DFT results

formula	space group	method	result
Mn2FeCr3O8	R-3m	r2SCAN+U	ρ_calc 4.91 g/cm³; ΔE vs. competing phases 3 meV per atom
Mg4Ag3Sn	R-3m	DFT (r2SCAN)	ρ_calc 5.79 g/cm³; ΔE vs. competing phases 45 meV per atom; energy of cohesion 2.50 eV per atom; total DOS at the Fermi energy 0.29 per eV per atom
Fe3NiAs8	P2/m	DFT (r2SCAN)	ρ_calc 7.35 g/cm³; ΔE vs. competing phases 3 meV per atom; energy of cohesion 3.64 eV per atom; total DOS at the Fermi energy 0.22 per eV per atom
Gd7V8MoF48	C2/m	r2SCAN+U	ρ_calc 3.90 g/cm³; ΔE vs. competing phases 66 meV per atom
spinel Y2MgSe4	-	DFT (r2SCAN)	ρ_calc 4.37 g/cm³; ΔE vs. competing phases 2 meV per atom; energy of cohesion 4.85 eV per atom
Bi3VO7	P-1	DFT (r2SCAN)	ρ_calc 7.63 g/cm³; ΔE vs. competing phases -18 meV per atom; energy of cohesion 4.62 eV per atom
NaClO4·2H2O	P-1	r2SCAN+rVV10	ρ_calc 2.05 g/cm³; ΔE vs. competing phases 32 meV per atom; energy of cohesion 3.29 eV per atom
cesium osmiamate (CsOsO3N)	Pnma	DFT (r2SCAN)	ρ_calc 5.16 g/cm³; ΔE vs. competing phases 112 meV per atom; energy of cohesion 4.76 eV per atom